First-principles data

* (0001)-oriented ZnPt6La2 surface (P-3m1, trigonal), 12.1 Å film: r2SCAN meta-GGA surface energy 0.87 J m-2
* NiCu5 (P-3m1), (10-10) surface, 4.3 Å film: DFT (PBEsol) surface energy 2.02 J m-2